DFT results

Formula & Space group & Case & Functional & Remark & Result \\
\hline
Cu8O3S & P-42m & -1% uniaxial strain along [110] & MACE-MPA-0+D3(BJ) (machine-learned potential) & - & energy relative to the unstrained cell -0.020 meV/atom; uniaxial stress, positive in tension 0.347 GPa \\
SnCSi2O8 & Immm & - & MACE-MPA-0 (machine-learned potential) & - & energy of formation -1.51 eV per atom \\
Ti3VO8 & C222 & uniaxially strained by -3% along [100] & PBE & doubtful & density of states within about 0.4 eV of the Fermi level 0.273 states/eV per atom; spin polarisation near the Fermi level 91.23 % \\
ordered Co2Hf0.5Zr0.5Si2 & C2/m & -3% [100] uniaxial strain, lateral dimensions fixed & SevenNet-0 (machine-learned potential) & - & energy relative to the unstrained cell 10.74 meV/atom; uniaxial stress, positive in tension -8.823 GPa \\